DFT results

According to PBEsol (partly with r2SCAN force constants) + T-matrix and Boltzmann transport, the point defect Al_B in cubic BN (F4̄3m, no. 216) (BTE-RTA at 300 K, neutral defect density of 1e20 cm^-3) (remark: the same calculation in r2SCAN missed its lab check) has a frequency below which phonons contribute 50% of κ_L of 7.0 THz and a phonon MFP at 50% thermal conductivity accumulation of 420 nm.
At the r2SCAN+rVV10//rev-vdW-DF2 level, HCOOH adsorbed on Rh(211) precovered with 1.7 hfac per nm² (1.78 nm² cell, hfac: hexafluoroacetylacetonate) (remark: the same calculation in rev-vdW-DF2 missed its lab check on clean surfaces; the search may have missed a lower arrangement of the layer; the slab's lower magnetic state isn't used; the clean surface's cell may differ in width) shows a ΔΔE_ads vs. clean surface (positive = weaker binding) of -0.18 eV.
According to r2SCAN+rVV10, the reaction Mo(CO)6 → Mo(CO)5* + CO at a full inhibitor layer of acetic acid (bound by AcOH + OH* → C2H3O2* + H2O; 5.4 per nm²) on OH-terminated amorphous Al₂O₃ (7.2 OH nm⁻²) (1.11 nm² supercell) (remark: not checked against measurements; a surface atom is drawn up, over an unknown barrier; an unconfirmed saddle; one patch of a glass that a learned potential made; the reference layer relaxed to a lower form; the slab has a lower form) has a transition-state energy relative to the separated reactants of 2.05 eV and an E_a from the adsorbed state of 2.62 eV.
At the DFT (PBEsol) level, a random distribution of Si on the Co sublattice of cubic CoSi (P2₁3, no. 198) (c = 6.2/100 per lattice site, or 12% relative to Co sites only) (remark: not fully relaxed) shows a typical Co–Co nearest-neighbor distance of 2.67 Å, a typical shortest Co–Si distance for each Co atom of 2.28 Å and a typical Si–Si nearest-neighbor distance of 2.53 Å.
At the r2SCAN meta-GGA level, nitrogen vacancy (V_N) in the vicinity of the Al₂O₃/GaN(0001) interface (depth 3.5 Å in GaN, interface 2 = N-polar (0001̄) GaN meeting Al₂O₃, 4 Ga nearest neighbours) (remark: one site in one model; a metastable level in HSE06; the same calculation in HSE06 missed its lab check) shows an ε(+2/+1) − E_VBM, GaN of 0.06 eV.
According to optB88-vdW//rev-vdW-DF2, the surface reaction W(CH₃)₂_ads → W(CH₃)_ads + CH₃_ads over W(110) (remark: the same calculation in rev-vdW-DF2 missed its lab check) has an activation energy from the adsorbed reactant of 0.71 eV.
According to DFT (PBEsol), random vacancies on the Zr sublattice of orthorhombic Si₂Zr (Cmcm, no. 63) (c = 2.9/100 per lattice site, or 9% relative to Zr sites only) has a typical Zr–Zr nearest-neighbor distance of 3.50 Å, a typical shortest Zr–Si distance for each Zr atom of 2.67 Å and a typical Si–Si nearest-neighbor distance of 2.48 Å.
According to PBE0-D3(BJ), gaseous La(OEt)3 has a dipole moment μ of 2.75 D, a HOMO eigenvalue of -6.98 eV, a theoretical HOMO-LUMO energy gap of 5.83 eV, a zero-point energy (ZPE) of 544.5 kJ mol⁻¹, a S°_298 of 560 J/(mol K) and a strongest infrared absorption peak, harmonic wavenumber of 1165 cm^-1.